| Formula | System | Theory | Remark | Adsorption energy E_ads (negative = exothermic) [eV] |
|---|---|---|---|---|
| 1,3-diisopropyltriazene adsorbed on α-cristobalite SiO2(101) with 4.9 single silanols per nm² | not dissociated, surface concentration 0.61E14 cm-2 | ωB97M-V//r2SCAN+rVV10 | the same calculation in r2SCAN+rVV10 missed its lab check | -1.02 |
| adsorbed acacH (enol) on the bare GaN(10-10) surface | not dissociated, surface concentration 1.01E14 cm-2 | HSE06-D3//r2SCAN+rVV10 | not checked against measurements; at best metastable, as a reacted form is lower in r2SCAN+rVV10 | -2.69 |